According to r2SCAN, BeNaAgSiSe4 (space group I-4) (-1.6% uniaxial strain along [110]) has a lowest zone-centre optic mode frequency (negative when imaginary) of 40.13 cm⁻¹, a direction-averaged optical dielectric constant of 5.880 and a zero-frequency electronic refractive index (directional average) of 2.425.